HSE06 gives Ru on Zn's site in wurtzite ZnO (P63mc) (charge 0, spin 2, about Cs symmetry, nucleus: Ru with 4 O at 2.08 to 2.21 Å, part of the defect and with the most spin) (remark: transition-metal guests' couplings missed their lab check; the orbital term is left out, and may be large) a smallest-magnitude principal value of the ¹⁰¹Ru hyperfine tensor of 57.9 MHz, a principal component of the ruthenium-101 hyperfine interaction with the second-largest magnitude of 81.2 MHz, a ¹⁰¹Ru HFC principal value A_i (largest in magnitude) of 91.5 MHz and a core-polarisation contribution to A_iso(Ru-101) of 19.9 MHz.